{"formula": "Ag12ZnAl3", "sg": "P4/mmm", "xc": "DFT (r2SCAN)", "absorption of a small sphere in water (400 to 700 nm) [μm²/μm³]": 25, "absorption of a small sphere in water (700 to 1350 nm) [μm²/μm³]": 1.7}
{"formula": "CaLaRh2", "sg": "Fm-3m", "xc": "DFT (r2SCAN)", "absorption of a small sphere in water (400 to 700 nm) [μm²/μm³]": 21, "absorption of a small sphere in water (700 to 1350 nm) [μm²/μm³]": 6.5}
{"formula": "La2Ni3P", "sg": "Fmmm", "xc": "DFT (r2SCAN)", "absorption of a small sphere in water (400 to 700 nm) [μm²/μm³]": 18, "absorption of a small sphere in water (700 to 1350 nm) [μm²/μm³]": 4.4}
{"formula": "Pd2Zn5", "sg": "C2/c", "xc": "DFT (r2SCAN)", "absorption of a small sphere in water (400 to 700 nm) [μm²/μm³]": 22, "absorption of a small sphere in water (700 to 1350 nm) [μm²/μm³]": 2.7}
{"formula": "Zr2CuZn16", "sg": "R3m", "xc": "DFT (r2SCAN)", "absorption of a small sphere in water (400 to 700 nm) [μm²/μm³]": 10, "absorption of a small sphere in water (700 to 1350 nm) [μm²/μm³]": 5.1}
{"formula": "MgIn2Sn5", "sg": "Imm2", "xc": "DFT (r2SCAN)", "absorption of a small sphere in water (400 to 700 nm) [μm²/μm³]": 4.7, "absorption of a small sphere in water (700 to 1350 nm) [μm²/μm³]": 1.2}
{"formula": "MgRh3C", "sg": "Pm-3m", "xc": "DFT (r2SCAN)", "absorption of a small sphere in water (400 to 700 nm) [μm²/μm³]": 14, "absorption of a small sphere in water (700 to 1350 nm) [μm²/μm³]": 4.1}
{"formula": "Zr2NiAs", "sg": "P21/m", "xc": "DFT (r2SCAN)", "absorption of a small sphere in water (400 to 700 nm) [μm²/μm³]": 14, "absorption of a small sphere in water (700 to 1350 nm) [μm²/μm³]": 6.7}